With scalar-relativistic r2SCAN, we obtain for an isolated neutral Ar–Tl atom pair (lowest state identified, atoms colliding head-on, vs. initial relative kinetic energy) (remark: not checked against measurements) a closest-approach distance at 300 eV of 0.872 angstrom, a closest-approach distance at 1000 eV of 0.630 angstrom and a closest-approach distance at 3000 eV of 0.4404 angstrom.
Calculations on an isolated neutral P–Zn atom pair (lowest state identified, atoms colliding head-on, vs. initial relative kinetic energy) with scalar-relativistic CCSD(T) (remark: not checked against measurements) yield a closest-approach distance at 1000 eV of 0.4774 angstrom and a closest-approach distance at 3000 eV of 0.319 angstrom.
Calculations on an isolated neutral Be–Xe atom pair (lowest state identified, atoms colliding head-on, vs. initial relative kinetic energy) with scalar-relativistic Hartree-Fock (remark: not checked against measurements) yield a closest-approach distance at 1000 eV of 0.383 angstrom and a closest-approach distance at 3000 eV of 0.2371 angstrom.
Calculations on an isolated neutral P–Se atom pair (lowest state identified, atoms colliding head-on, vs. initial relative kinetic energy) with scalar-relativistic CCSD(T) (remark: not checked against measurements) yield a closest-approach distance at 1 eV of 1.624 angstrom, a closest-approach distance at 3 eV of 1.566 angstrom, a closest-approach distance at 10 eV of 1.437 angstrom, a closest-approach distance at 30 eV of 1.248 angstrom, a closest-approach distance at 100 eV of 0.975 angstrom and a closest-approach distance at 300 eV of 0.723 angstrom.
Calculations on an isolated neutral Xe–Pt atom pair (lowest state identified, atoms colliding head-on, vs. initial relative kinetic energy) with scalar-relativistic CCSD(T) (remark: not checked against measurements) yield a closest-approach distance at 300 eV of 1.034 angstrom, a closest-approach distance at 1000 eV of 0.774 angstrom and a closest-approach distance at 3000 eV of 0.569 angstrom.
With scalar-relativistic Hartree-Fock, we obtain for an isolated neutral Ne–Pd atom pair (lowest state identified, atoms colliding head-on, vs. initial relative kinetic energy) (remark: not checked against measurements) a closest-approach distance at 1 eV of 2.031 angstrom, a closest-approach distance at 3 eV of 1.730 angstrom, a closest-approach distance at 10 eV of 1.448 angstrom, a closest-approach distance at 30 eV of 1.201 angstrom, a closest-approach distance at 100 eV of 0.933 angstrom and a closest-approach distance at 300 eV of 0.697 angstrom.
Calculations on an isolated pair of neutral He and Sn atoms (lowest electronic state found, head-on collision, by centre-of-mass energy) with scalar-relativistic MP2 (remark: not checked against measurements) yield a closest-approach distance at 1 eV of 1.793 angstrom, a closest-approach distance at 3 eV of 1.491 angstrom, a closest-approach distance at 10 eV of 1.190 angstrom, a closest-approach distance at 30 eV of 0.938 angstrom, a closest-approach distance at 100 eV of 0.670 angstrom and a closest-approach distance at 300 eV of 0.4559 angstrom.
Calculations on an isolated neutral B–Hg atom pair (lowest state identified, atoms colliding head-on, vs. initial relative kinetic energy) with scalar-relativistic Hartree-Fock (remark: not checked against measurements) yield a closest-approach distance at 1 eV of 1.968 angstrom, a closest-approach distance at 3 eV of 1.703 angstrom, a closest-approach distance at 10 eV of 1.398 angstrom, a closest-approach distance at 30 eV of 1.128 angstrom, a closest-approach distance at 100 eV of 0.859 angstrom and a closest-approach distance at 300 eV of 0.645 angstrom.
With scalar-relativistic MP2, we obtain for an isolated neutral O–Ta atom pair (lowest state identified, atoms colliding head-on, vs. initial relative kinetic energy) (remark: not checked against measurements; lacks spin-orbit coupling, which matters here) a closest-approach distance at 1 eV of 1.280 angstrom, a closest-approach distance at 3 eV of 1.253 angstrom, a closest-approach distance at 10 eV of 1.179 angstrom, a closest-approach distance at 30 eV of 1.051 angstrom and a closest-approach distance at 100 eV of 0.858 angstrom.
Calculations on an isolated neutral Al–Tc atom pair (lowest state identified, atoms colliding head-on, vs. initial relative kinetic energy) with scalar-relativistic LDA (remark: not checked against measurements) yield a closest-approach distance at 1 eV of 1.700 angstrom, a closest-approach distance at 3 eV of 1.621 angstrom, a closest-approach distance at 10 eV of 1.459 angstrom, a closest-approach distance at 30 eV of 1.246 angstrom, a closest-approach distance at 100 eV of 0.988 angstrom and a closest-approach distance at 300 eV of 0.743 angstrom.
With scalar-relativistic MP2, we obtain for an isolated neutral Re–Au atom pair (lowest state identified, atoms colliding head-on, vs. initial relative kinetic energy) (remark: not checked against measurements; lacks spin-orbit coupling, which matters here; less sure, as one determinant describes the pair poorly) a closest-approach distance at 3 eV of 1.937 angstrom and a closest-approach distance at 10 eV of 1.752 angstrom.
Calculations on an isolated neutral H–Mg atom pair (lowest state identified, atoms colliding head-on, vs. initial relative kinetic energy) with scalar-relativistic r2SCAN (remark: not checked against measurements) yield a closest-approach distance at 1000 eV of 0.0998 angstrom.
With scalar-relativistic Hartree-Fock, we obtain for an isolated neutral H–Cl atom pair (lowest state identified, atoms colliding head-on, vs. initial relative kinetic energy) (remark: not checked against measurements) a closest-approach distance at 1 eV of 0.916 angstrom, a closest-approach distance at 3 eV of 0.867 angstrom, a closest-approach distance at 10 eV of 0.760 angstrom, a closest-approach distance at 30 eV of 0.612 angstrom, a closest-approach distance at 100 eV of 0.4178 angstrom and a closest-approach distance at 300 eV of 0.244 angstrom.
With scalar-relativistic CCSD(T), we obtain for an isolated neutral I–Ta atom pair (lowest state identified, atoms colliding head-on, vs. initial relative kinetic energy) (remark: not checked against measurements; lacks spin-orbit coupling, which matters here) a closest-approach distance at 10 eV of 1.794 angstrom, a closest-approach distance at 30 eV of 1.568 angstrom, a closest-approach distance at 100 eV of 1.271 angstrom and a closest-approach distance at 300 eV of 1.003 angstrom.
With scalar-relativistic r2SCAN, we obtain for an isolated neutral Ti–Au atom pair (lowest state identified, atoms colliding head-on, vs. initial relative kinetic energy) (remark: not checked against measurements) a closest-approach distance at 300 eV of 0.864 angstrom, a closest-approach distance at 1000 eV of 0.641 angstrom and a closest-approach distance at 3000 eV of 0.4569 angstrom.
Calculations on an isolated neutral Nb–La atom pair (lowest state identified, atoms colliding head-on, vs. initial relative kinetic energy) with scalar-relativistic ωB97M-V (remark: not checked against measurements) yield a closest-approach distance at 1 eV of 1.864 angstrom, a closest-approach distance at 3 eV of 1.801 angstrom, a closest-approach distance at 10 eV of 1.664 angstrom, a closest-approach distance at 30 eV of 1.478 angstrom, a closest-approach distance at 100 eV of 1.222 angstrom and a closest-approach distance at 300 eV of 0.967 angstrom.
With scalar-relativistic CCSD(T), we obtain for an isolated pair of neutral V and Cd atoms (lowest electronic state found, head-on collision, by centre-of-mass energy) (remark: not checked against measurements) a closest-approach distance at 1 eV of 2.239 angstrom, a closest-approach distance at 3 eV of 1.999 angstrom, a closest-approach distance at 10 eV of 1.678 angstrom, a closest-approach distance at 30 eV of 1.387 angstrom, a closest-approach distance at 100 eV of 1.081 angstrom and a closest-approach distance at 300 eV of 0.828 angstrom.
With scalar-relativistic Hartree-Fock, we obtain for an isolated pair of neutral Cr and Nb atoms (lowest electronic state found, head-on collision, by centre-of-mass energy) (remark: not checked against measurements) a closest-approach distance at 3 eV of 1.940 angstrom, a closest-approach distance at 10 eV of 1.547 angstrom, a closest-approach distance at 30 eV of 1.266 angstrom, a closest-approach distance at 100 eV of 1.007 angstrom, a closest-approach distance at 300 eV of 0.800 angstrom and a closest-approach distance at 1000 eV of 0.586 angstrom.
Calculations on an isolated neutral Mn–Pt atom pair (lowest state identified, atoms colliding head-on, vs. initial relative kinetic energy) with scalar-relativistic LDA (remark: not checked against measurements) yield a closest-approach distance at 300 eV of 0.856 angstrom, a closest-approach distance at 1000 eV of 0.645 angstrom and a closest-approach distance at 3000 eV of 0.4668 angstrom.
Calculations on an isolated neutral O–Y atom pair (lowest state identified, atoms colliding head-on, vs. initial relative kinetic energy) with scalar-relativistic ωB97M-V (remark: not checked against measurements) yield a closest-approach distance at 1000 eV of 0.4303 angstrom and a closest-approach distance at 3000 eV of 0.2796 angstrom.
With scalar-relativistic r2SCAN, we obtain for an isolated neutral Zn–Ga atom pair (lowest state identified, atoms colliding head-on, vs. initial relative kinetic energy) (remark: not checked against measurements) a closest-approach distance at 1 eV of 1.945 angstrom, a closest-approach distance at 3 eV of 1.764 angstrom, a closest-approach distance at 10 eV of 1.510 angstrom, a closest-approach distance at 30 eV of 1.256 angstrom, a closest-approach distance at 100 eV of 1.002 angstrom and a closest-approach distance at 300 eV of 0.787 angstrom.
Calculations on an isolated neutral Cl–Ta atom pair (lowest state identified, atoms colliding head-on, vs. initial relative kinetic energy) with scalar-relativistic LDA (remark: not checked against measurements; lacks spin-orbit coupling, which matters here) yield a closest-approach distance at 1 eV of 1.659 angstrom, a closest-approach distance at 3 eV of 1.610 angstrom, a closest-approach distance at 10 eV of 1.489 angstrom, a closest-approach distance at 30 eV of 1.306 angstrom and a closest-approach distance at 100 eV of 1.052 angstrom.
Calculations on an isolated pair of neutral Ti atoms (lowest electronic state found, head-on collision, by centre-of-mass energy) with scalar-relativistic MP2 (remark: not checked against measurements; less sure, as one determinant describes the pair poorly; far from CCSD(T), as second order isn't enough) yield a closest-approach distance at 1 eV of 1.449 angstrom and a closest-approach distance at 3 eV of 1.404 angstrom.
Calculations on an isolated pair of neutral Ne and P atoms (lowest electronic state found, head-on collision, by centre-of-mass energy) with scalar-relativistic LDA (remark: not checked against measurements) yield a closest-approach distance at 1 eV of 2.045 angstrom, a closest-approach distance at 3 eV of 1.641 angstrom, a closest-approach distance at 10 eV of 1.258 angstrom, a closest-approach distance at 30 eV of 1.005 angstrom, a closest-approach distance at 100 eV of 0.770 angstrom and a closest-approach distance at 300 eV of 0.569 angstrom.
With scalar-relativistic CCSD(T), we obtain for an isolated neutral Cr–Zr atom pair (lowest state identified, atoms colliding head-on, vs. initial relative kinetic energy) (remark: not checked against measurements; less sure, as one determinant describes the pair poorly) a closest-approach distance at 1 eV of 1.655 angstrom and a closest-approach distance at 3 eV of 1.560 angstrom.
With scalar-relativistic ωB97M-V, we obtain for an isolated neutral N–Rh atom pair (lowest state identified, atoms colliding head-on, vs. initial relative kinetic energy) (remark: not checked against measurements) a closest-approach distance at 1 eV of 1.292 angstrom, a closest-approach distance at 3 eV of 1.244 angstrom, a closest-approach distance at 10 eV of 1.139 angstrom, a closest-approach distance at 30 eV of 0.994 angstrom, a closest-approach distance at 100 eV of 0.805 angstrom and a closest-approach distance at 300 eV of 0.628 angstrom.
Calculations on an isolated pair of neutral Cs and W atoms (lowest electronic state found, head-on collision, by centre-of-mass energy) with scalar-relativistic ωB97M-V (remark: not checked against measurements; lacks spin-orbit coupling, which matters here) yield a closest-approach distance at 1 eV of 2.301 angstrom, a closest-approach distance at 3 eV of 2.123 angstrom, a closest-approach distance at 10 eV of 1.855 angstrom, a closest-approach distance at 30 eV of 1.587 angstrom and a closest-approach distance at 100 eV of 1.286 angstrom.
Calculations on an isolated neutral Pt–Bi atom pair (lowest state identified, atoms colliding head-on, vs. initial relative kinetic energy) with scalar-relativistic Hartree-Fock (remark: not checked against measurements) yield a closest-approach distance at 300 eV of 1.068 angstrom, a closest-approach distance at 1000 eV of 0.808 angstrom and a closest-approach distance at 3000 eV of 0.605 angstrom.
With scalar-relativistic MP2, we obtain for an isolated pair of neutral He and Kr atoms (lowest electronic state found, head-on collision, by centre-of-mass energy) (remark: the same calculation in r2SCAN missed its lab check on noble gases' repulsion below 80 eV; less sure, as one determinant describes the pair poorly) a closest-approach distance at 30 eV of 0.949 angstrom.
With scalar-relativistic PBE0, we obtain for an isolated neutral Ca–Pb atom pair (lowest state identified, atoms colliding head-on, vs. initial relative kinetic energy) (remark: not checked against measurements) a closest-approach distance at 300 eV of 0.894 angstrom, a closest-approach distance at 1000 eV of 0.646 angstrom and a closest-approach distance at 3000 eV of 0.454 angstrom.
With scalar-relativistic LDA, we obtain for an isolated neutral Na–Cr atom pair (lowest state identified, atoms colliding head-on, vs. initial relative kinetic energy) (remark: not checked against measurements) a closest-approach distance at 1 eV of 1.891 angstrom, a closest-approach distance at 3 eV of 1.681 angstrom, a closest-approach distance at 10 eV of 1.393 angstrom, a closest-approach distance at 30 eV of 1.138 angstrom, a closest-approach distance at 100 eV of 0.857 angstrom and a closest-approach distance at 300 eV of 0.606 angstrom.
Calculations on an isolated neutral Zr–Ba atom pair (lowest state identified, atoms colliding head-on, vs. initial relative kinetic energy) with scalar-relativistic PBE0 (remark: not checked against measurements) yield a closest-approach distance at 1000 eV of 0.708 angstrom and a closest-approach distance at 3000 eV of 0.507 angstrom.